1. Li9NS3 (Pm-3m): the Bethe-Salpeter equation (on r2SCAN's bands) total oscillator strength of the first bright exciton 0.52 per nm³, height of the lowest singlet exciton above the lowest triplet 58.7 meV, best-polarised oscillator strength of the first bright exciton 0.5 per nm³, binding energy of the lowest singlet exciton by the Bethe-Salpeter equation 0.325 eV, separation of the first bright exciton from the lowest singlet 14 meV, separation of the lowest singlet from the first that isn't dark 14 meV